When V_O near the Al2O3/Si(001) interface (at 0.5 Å from interface 2 into a-Al2O3 (bottom Si(001) face / a-Al2O3), site bonded to 1 Al plus 1 Si) is calculated with TASK (remark: one site in one model; one charge is only metastable; includes a wider rearrangement of the stack; not converged with the cell's size; a lower structure may be missing; the same calculation in HSE06 missed its lab check), the transition level above valence band of Si (+2/0) is -0.71 eV.

When H2O2 adsorbed on bare Ni(111) (coverage 1.20 per nm², reacted: split into 2 × OH (on Ni), 1 O-O bond opened) is calculated with rev-vdW-DF2 (remark: the same calculation in r2SCAN+rVV10 missed its lab check; other products may be lower), the reactive adsorption energy from the gas (negative if exothermic) is -4.08 eV.